Q: What does r²SCAN give for the 24 Zn atoms in melt-quenched amorphous InGaZnO4 (quench rate 270 K/ps) (melt-quench model no. 6, without defects) (remark: such values missed their lab check; a learned potential made the glass)?
A: The mean size of the quadrupole coupling C_Q of ⁶⁷Zn (over all) is 24.8 MHz, the mean size of the quadrupole coupling C_Q of ⁶⁷Zn (over the 19 bonded to 4 O) is 24.1 MHz and the mean size of the quadrupole coupling C_Q of ⁶⁷Zn (over the 4 bonded to 5 O) is 21.9 MHz.

Q: What does r2SCAN with semicore states give for a Ga atom (bonded to 5 O at 1.83 to 2.00 Å) in amorphous In-Ga-Zn oxide (In:Ga:Zn = 1:3:2) (defect-free, quenched sample 3) (remark: such values missed their lab check; a learned potential made the glass)?
A: The quadrupole coupling C_Q of ⁷¹Ga is -12.0 MHz.

Q: What does optB88-vdW//r2SCAN+rVV10 give for an inhibitor layer of (dimethylamino)trimethylsilane (bound by SiMe3(NMe2) + H* → SiC3H9* + C2H7N) on methylated amorphous SiO2 (a model of SiOCH), with 2.8 Si-CH3 and 1.4 OH per nm² (1.45 nm² cell) (remark: r2SCAN+rVV10 missed its lab check on layers' densities and losses; another form might fill its gaps; one patch of a glass that a learned potential made; the slab may have a lower form)?
A: The saturation coverage (until sites run out or further molecules gain over 0.5 eV less than the first) is 0.7 molecules per nm².

Task: estimate the HSE06 on r2SCAN geometries result for an O atom (bonded to 1 In and 2 Ga at 1.86 to 2.43 Å) in amorphous In-Ga oxide (In:Ga = 3:1) (defect-free, quenched sample 2) (remark: such values missed their lab check; a learned potential made the glass).
Answer: quadrupole coupling C_Q of ¹⁷O 5.16 MHz